First-principles data

| Formula | Space group | Theory | Remark | Mixing energy relative to MoCuAl₄ and MoNiAl₄ in the I4/mmm structure [meV per atom] |
|---|---|---|---|---|
| Mo₂CuNiAl₈ | P4/mmm | PW91 | doubtful: it includes the strain energy of another functional's geometry | -15.27 |